amorphous InGaZnO4 with 6.9 OH per nm², N atom (in C8H20N2OTa; bonded to 2 C and Ta) of the adsorbed product of the step O-Ta(NtBu)(NEt2)2* + H2O → O-Ta(NtBu)(NEt2)(OH)* + HNEt2 (earlier: Ta(NtBu)(NEt2)3 binds at O-H and loses NEt2 as HNEt2), coverage 0.86 per nm² by HSE06 ΔSCF on r2SCAN+rVV10 geometries (remark: its lab check passed, but had no case like this; one small patch, and a learned potential made the glass; the surface is metastable, as it has a lower form; the product may have lower forms) -> N 1s BE (vs. E$_{vac}$ of the adsorbate-free surface, one-point calibration to experiment) 402.05 eV
fully NH-covered TiN(111), with NH on the N sites that continue the bulk lattice, N atom (in C6H18N3Zr; bonded to 2 C and Zr; accepting an H bond from N; one of 3 alike) of the adsorbed product of the step N-H* + Zr(NMe2)4 → N-Zr(NMe2)3* + HNMe2, coverage 1.08 per nm² by PBEsol ΔSCF on r2SCAN+rVV10 geometries (remark: its lab check passed, but had no case like this; an idealized termination; the product may have lower forms; the hole is probably overscreened in this small cell) -> N 1s core-level binding energy relative to E$_F$ (calibrated against one experimental peak) 398.13 eV, ΔE$_B$(N 1s) relative to the substrate line 0.70 eV
β-Si$_3$N$_4$ (0001) surface without adsorbates, N atom (bonded to 2 C and Ta) of intact adsorbed Ta(NtBu)(NEt2)3, coverage 0.67 per nm² by PBEsol ΔSCF on r2SCAN+rVV10 geometries (remark: its lab check passed, but had no case like this; the surface is metastable, as it has a lower form) -> N 1s BE (vs. E$_{vac}$ of the adsorbate-free surface, one-point calibration to experiment) 404.35 eV, ΔE$_B$(N 1s) relative to the substrate line 1.54 eV
bare Ir(111), N atom (bonded to 2 C and Al) of intact adsorbed Al(NMe2)3, coverage 0.98 per nm² by RPBE ΔSCF on r2SCAN+rVV10 geometries (remark: its lab check passed, but had no case like this) -> N 1s core-level binding energy relative to E$_F$ (calibrated against one experimental peak) 397.11 eV